Computed values

| Compound | Functional | Remark | Thermodynamic energy threshold E_thr at 0 K [eV] |
|---|---|---|---|
| Rh(OH)⁺ + Cl + 2e⁻ channel in electron ionization of gaseous RhCl(OH) | ωB97M-V//ωB97X-D3(BJ) | not checked against measurements; a ground state's spin is unsure | 11.85 |
| gas-phase dissociative electron attachment e⁻ + HfCp2Me → HfCp2⁻ + CH3 | PBE0-D3(BJ)//ωB97X-D3(BJ) | not checked against measurements | 2.80 |
| gas-phase dissociative electron attachment e⁻ + LaEtCl2 → LaCl2⁻ + C2H5 | CCSD(T)//ωB97X-D3(BJ) | not checked against measurements | 1.28 |
| the gas-phase ion-pair formation e⁻ + InH2Ph → InHPh⁺ + H⁻ + e⁻ | r²SCAN-D4//ωB97X-D3(BJ) | not checked against measurements | 8.44 |
| F atom elimination from SOF upon gas-phase electron capture to leave the SO⁻ anion | PBE0-D3(BJ)//ωB97X-D3(BJ) | not checked against measurements | 2.56 |
| Cl atom elimination from CoFCl upon gas-phase electron capture to leave the CoF⁻ anion | ωB97M-V//ωB97X-D3(BJ) | not checked against measurements | 2.84 |
| dissociative ionization of gaseous NbOF2 into NbOF + F⁺ + 2 e⁻ by electron impact | PBE0-D3(BJ)//ωB97X-D3(BJ) | not checked against measurements | 23.65 |
| gas-phase dissociative ionization e⁻ + Zr(NMe2)2(OH) → Zr(NMe2)(OH)⁺ + NMe2 + 2 e⁻ | ωB97M-V//ωB97X-D3(BJ) | not checked against measurements | 9.57 |